ScHfIrPd [F-43m] by r2SCAN -> bulk modulus B 171 GPa
Zn2P2Se6 [R-3] by r2SCAN+rVV10 -> bulk modulus B 32 GPa
BaNi9As5 [P63/mmc] by r2SCAN -> bulk modulus B 146 GPa
melilite-type Ca2ZnGe2O7 by r2SCAN -> bulk modulus B 88 GPa
Sc2Mg3Al3 [Pm] by r2SCAN -> bulk modulus B 66 GPa
AgSn2TeSe3 [R-3m] by r2SCAN+rVV10 -> bulk modulus B 52 GPa
Ba4RhO6 [R-3c] by r2SCAN -> bulk modulus B 86 GPa
AgCoInF6 [P-31c] by r2SCAN+U -> bulk modulus B 51 GPa